Simulation summary

DFT (r2SCAN) predicts that the 121Sb Mössbauer spectrum of Hf3Sb (hafnium antimonide) [I-4] has an isomer shift against InSb (Sb) of 2.43 mm/s, a quadrupole coupling (Sb) of -2.78 mm/s, a field gradient Vzz (Sb) of 6.33 ×10²¹ V/m² and a field gradient's asymmetry (Sb) of 0.14.
DFT (r2SCAN) gives the 121Sb Mössbauer spectrum of Ti4CSb2P [P-3m1] an isomer shift against InSb (Sb) of 0.51 mm/s, a quadrupole coupling (Sb) of 8.44 mm/s, a field gradient Vzz (Sb) of -19.3 ×10²¹ V/m² and a field gradient's asymmetry (Sb) of 0.00.
r²SCAN+rVV10 predicts that the 121Sb Mössbauer spectrum of Rb2SnSb2Se6 [P-3] has an isomer shift against InSb (Sb) of -3.75 mm/s, a quadrupole coupling (Sb) of 10.77 mm/s, a field gradient Vzz (Sb) of -24.6 ×10²¹ V/m² and a field gradient's asymmetry (Sb) of 0.00.
r²SCAN+rVV10 predicts that the 121Sb Mössbauer spectrum of AuSbSe [C2/c] has an isomer shift against InSb (Sb) of -2.94 mm/s, a quadrupole coupling (Sb) of -7.95 mm/s, a field gradient Vzz (Sb) of 18.1 ×10²¹ V/m² and a field gradient's asymmetry (Sb) of 0.66.
DFT (r2SCAN) predicts that the 121Sb Mössbauer spectrum of NiSbSe [P213] has an isomer shift against InSb (Sb) of -2.34 mm/s, a quadrupole coupling (Sb) of -13.18 mm/s, a field gradient Vzz (Sb) of 30.1 ×10²¹ V/m² and a field gradient's asymmetry (Sb) of 0.00.
r²SCAN+rVV10 predicts that the 121Sb Mössbauer spectrum of ZnInSb (zinc indium antimonide) [Pnma] has an isomer shift against InSb (Sb) of -0.28 mm/s, a quadrupole coupling (Sb) of -1.80 mm/s, a field gradient Vzz (Sb) of 4.11 ×10²¹ V/m² and a field gradient's asymmetry (Sb) of 0.23.
r²SCAN+rVV10 gives the 121Sb Mössbauer spectrum of Rb2EuMgSb2 (rubidium europium magnesium antimonide) [P-4m2] an isomer shift against InSb (Sb) of 0.94 mm/s, a quadrupole coupling (Sb) of 9.38 mm/s, a field gradient Vzz (Sb) of -21.4 ×10²¹ V/m² and a field gradient's asymmetry (Sb) of 0.68.
DFT (r2SCAN) predicts that the 121Sb Mössbauer spectrum of Ba4La2RuSbO12 [C2/m] has an isomer shift against InSb (Sb) of 8.09 mm/s, a quadrupole coupling (Sb) of -0.15 mm/s, a field gradient Vzz (Sb) of 0.34 ×10²¹ V/m² and a field gradient's asymmetry (Sb) of 0.96.
r²SCAN+rVV10 predicts that the 121Sb Mössbauer spectrum of Ba3SbP [P2_1/c] has an isomer shift against InSb (Sb) of 1.12 mm/s, a quadrupole coupling (Sb) of 1.58 mm/s, a field gradient Vzz (Sb) of -3.61 ×10²¹ V/m² and a field gradient's asymmetry (Sb) of 0.70.
DFT (r2SCAN) predicts that the 121Sb Mössbauer spectrum of Pd6ZnSb (palladium zinc antimonide) [P4/mmm] has an isomer shift against InSb (Sb) of 0.19 mm/s, a quadrupole coupling (Sb) of -0.62 mm/s, a field gradient Vzz (Sb) of 1.42 ×10²¹ V/m² and a field gradient's asymmetry (Sb) of 0.00.
r²SCAN+rVV10 predicts that the 121Sb Mössbauer spectrum of VSbTe4 [C2/m] has an isomer shift against InSb (Sb) of -2.59 mm/s, a quadrupole coupling (Sb) of -1.87 mm/s, a field gradient Vzz (Sb) of 4.26 ×10²¹ V/m² and a field gradient's asymmetry (Sb) of 0.61.
DFT (r2SCAN) gives the 121Sb Mössbauer spectrum of Y3Pt12Sb (yttrium platinum antimonide) [P4/mmm] an isomer shift against InSb (Sb) of 0.48 mm/s.